## Si vacancy with added 3 H near the interface of nitrided SiO2 on 4H-SiC(11-20), interface 1, 2.2 Å inside the 4H-SiC
DFT (r2SCAN) results
remark: one site in one model; this method missed its lab check
bond length C-H (q = 0): 1.086 Å
harmonic C–H stretching wavenumber in charge state 0: 3130 cm⁻¹
anharmonically corrected C-H stretching frequency, q = 0: 3009 cm⁻¹
harmonic C–deuterium stretch wavenumber, q = 0: 2298 cm⁻¹
anharmonic C–D stretching-mode wavenumber (q = 0): 2233 cm⁻¹

## formation of NH2* and H* from NH3* on the Mo(321) slab with Cp preadsorbed at a surface density of 2.4 nm⁻², supercell area of 1.67 nm²
RPBE//rev-vdW-DF2 results
remark: not checked against measurements; the layer rearranges into a lower form than its reference; the layer has a lower arrangement that the search missed
energy of reaction with all species adsorbed separately: -1.38 eV

## monoclinic hafnium oxide, Cu–Lu complex (Cu_i–Lu_Hf), charge 0, atom: O with 1 Cu at 1.89 Å, 2 Hf at 2.06 to 2.16 Å and 1 Lu at 2.22 Å, 1.9 Å from the defect
DFT (r2SCAN) results
QTAIM atomic charge of O in the ground state: -1.28 e
change in O Bader charge relative to the perfect crystal: 0.02 e

## α-cristobalite SiO2(101) surface with 4.9 single silanol groups per nm², band of the bend of OH bonded to Si (mixed with the Si-O stretch of OH bonded to Si; motion of the slab's own bonds; one mode per cell) at the reacting site before the step O-MoCl3(OH)* + H2O → O-MoCl2(OH)2* + HCl (earlier: MoCl5 binds at O-H and loses Cl as HCl, then H2O replaces the grafted group's Cl with OH, releasing HCl), 1.6 nm² surface cell
rev-vdW-DF2 results
remark: not checked against measurements
out-of-plane IR intensity per cell: 0.9 km/mol

## diffusion of the pair of substitutional Mn and a vacancy on Si sites along the coincidence interface of tetragonal MoSi2(110) with Ti-terminated TiN(111), matched at 4:9 surface cells, rotated by 0.1°, TiN strained by 0.9% and 0.6%
DFT (r2SCAN) results
remark: this method missed its lab check; an idealized interface
activation energy for migration along [-111]: 1.85 eV
migration energy barrier for the in-plane direction perpendicular to [-111]: 1.85 eV
lowest-direction migration energy relative to bulk: 1.08 eV
migration barrier in the easiest direction minus the bulk's, plus the segregation energy: -0.14 eV

## amorphous Ga2O3, Ga atom (bonded to 4 O; 2.60 Å from the defect) at interstitial H (charge -1; as H on metal; nearest metals Ga at 1.5 Å, Ga at 2.6 Å, Ga at 3.4 Å, Ga at 3.4 Å and Ga at 3.5 Å)
DFT (r2SCAN) results
remark: not checked against measurements; a learned potential made the glass; usually not the lowest form at this charge; without the cell's charged background, about 0.2 eV higher per unit of positive charge; with the core hole its sign may differ
ΔE_B(Ga 1s, initial state) with respect to the pristine-film Ga average: 0.26 eV
Ga 1s BE shift (initial state only, same atom, defective minus pristine): -0.15 eV

## substrate-free Hf0.5Zr0.5O2 film 5 cation layers thick, cut parallel to the (111) plane of the non-polar Pbcn crystal, indexing cell 4.9 × 5.7 × 5.2 Å, alternate-plane Hf/Zr order, substitution per face: 2 NH for O per 48 Å²
r2SCAN+rVV10 results
remark: not checked against measurements; it may have no barrier to the lower form; sensitive to the arrangement of H; only metastable; the k-mesh can miss a band edge
electron affinity from the bulk band edge for the surface with the higher vacuum level: 1.95 eV
bulk-referenced electron affinity (lower-vacuum-level side): 1.82 eV

## a-In–Ga–Zn–O with cation ratio In:Ga:Zn = 10:1:1, O atom (bonded to 4 In; 3.72 Å from the defect) at interstitial H (charge -1; as H on metal; nearest metals Ga at 1.6 Å, In at 2.9 Å, In at 3.1 Å, Zn at 3.2 Å and In at 3.3 Å)
HSE06 on r2SCAN geometries results
remark: such values missed their lab check; a learned potential made the glass; the structure isn't a minimum in HSE06; usually not the lowest form at this charge
C_Q (e²qQ/h) of ¹⁷O: 2.59 MHz

## a-InGaZnO4 (low density, 5.53 g/cc), O atom (bonded to 2 Ga and 1 Zn; 3.46 Å from the defect) at an O vacancy (charge +2; the missing O was bonded to 1 In, 1 Ga and 2 Zn; nearest metals Zn at 1.5 Å, Ga at 2.3 Å, In at 2.4 Å, Ga at 3.2 Å and Zn at 3.3 Å)
HSE06 on r2SCAN geometries results
remark: such values missed their lab check; a learned potential made the glass
C_Q (e²qQ/h) of ¹⁷O: 5.21 MHz

## Al diffusion along the Σ7 (21-30)[0001] symmetric tilt grain boundary in hcp Ru
DFT (r2SCAN) results
remark: this method missed its lab check
segregation energy from the energetically most favorable site in bulk ruthenium (negative if exothermic): -0.75 eV

## second transition state in the aqueous cleavage of the Si-O bond of Si(OH)F2-OH by F⁻ with NH4⁺, 3 further explicit waters, etchant at 1 mol/L, its parts already together, associative path; at this point: 2 H transfers
ωB97M-V/SMD//B3LYP-D4 results
Si-O Wiberg bond order (bond to the leaving group): 0.59
net atomic charge of the silicon centre from intrinsic atomic orbitals: 2.02 e
partial charge on the leaving oxygen from intrinsic atomic orbital analysis: -0.78 e

## HfO2/SiO2 on a Si(110) substrate, Si dangling bond (backed by three Si, a centre of the Pb family) near the interface, 0.8 Å into the Si from interface 4, the lower (110) face of Si against SiO2, total charge 0, reaction: Si• + H2 → Si-H + H
HISS + transition-state theory with a kT/h prefactor results
remark: one path at one site in one model; the released atom ends up bonded, not free; the same calculation in HSE06 missed its lab check
log10 of the ZPE-corrected forward rate constant in s⁻¹ at 125 °C: 4.0
log10 of the ZPE-corrected forward rate constant in s⁻¹ at 400 °C: 7.9
log10(k_rev/s⁻¹) with zero-point energy correction at 125 °C: 4.3
log10(k_rev/s⁻¹) with zero-point energy correction at 400 °C: 8.1